Compound & Space group & Theory & Result \\
\hline
Li$_2$PdNpO$_6$ & R3, #146 & HSE06 & computed minimum direct band gap 2.63 eV \\
SrPd$_2$S$_4$ & P2$_1$/m, #11 & r2SCAN & energy separation ΔE to the next valence band 0.00 eV \\
Sr2IrNbO6 & P21/m & r2SCAN shifted to the HSE06 gap & long-wavelength index of refraction 2.50; ε$_∞$ 6.23; refractive index n (λ = 589 nm) 2.75; static electronic birefringence 0.198; birefringence (λ = 589 nm) 0.288; direct absorption onset at α = 1 μm⁻¹ 2.61 eV \\
CaFeB$_4$ & Cmmm, #65 & r2SCAN & principal EFG component V$_{zz}$ at the Ca site 0.73 ×10²¹ V/m²; Ca quadrupolar asymmetry parameter η$_Q$ 0.33; unsigned quadrupole coupling constant (QCC) of Ca 0.722 MHz; Ca NQR frequency ν$_{NQR}$ (highest line) 0.153 MHz; principal EFG component V$_{zz}$ at the Fe site 4.46 ×10²¹ V/m²; Fe quadrupolar asymmetry parameter η$_Q$ 0.95 \\